Compound & Case & Method & Remark & net growth per cycle of iridium at a deposition temperature of 100 °C [atoms/nm²] & net growth per cycle of iridium at a deposition temperature of 200 °C [atoms/nm²] & net growth per cycle of iridium at a deposition temperature of 300 °C [atoms/nm²] & net growth per cycle of iridium at a deposition temperature of 400 °C [atoms/nm²] \\
\hline
thermal ALD of Ir on Ir(100) from Ir(EtCp)(chd), then O2 & doses: 10 Pa for 2 s then 100 Pa for 10 s, with 5 s purges, chd: 1,3-cyclohexadiene & a mean-field microkinetic model on RPBE//rev-vdW-DF2 (worse than guessing on published processes) & this model missed its lab check; the model has no sink for the precursor's carbon, so any that stays limits growth; etching; that may be false, as this functional puts deposition too far uphill; etching may be this functional's error & -20000 & -1.2e+07 & -8.8e+06 & -6.5e+06 \\